DFT results

| Formula | Space group | experiment | Method | Result |
|---|---|---|---|---|
| Au3Al2RhS6 | C2/m | - | DFT-PBEsol | mean electron mass 0.35 electron masses |
| hafnium disilicide | P6222 | HfSi2 (Cmcm): band gap 0 eV (metallic, no gap) | rVV10 | calculated band gap 0.00 eV |
| Li2TlGaTe4 | I-4 | - | r2SCAN+D3(BJ) | energy of formation -0.63 eV per atom |
| Sr2AsCl | R-3m | - | r2SCAN+rVV10 | hole mass (harmonic mean over directions) 0.681 m_e |
| Na2CdSiSe4 | I-4 | - | rev-vdW-DF2 | mean electron mass 0.21 electron masses |
| Pb4CdSnTe6 | P-3m1 | - | N12 | hole mass (harmonic mean over directions) 0.168 m_e |
| bismuth indate | Cm | - | DFT (LDA) | calculated smallest direct gap 2.587 eV |
| Tl2SnTe | I-42d | - | SevenNet-0 (machine-learned potential) | bulk modulus 34 GPa |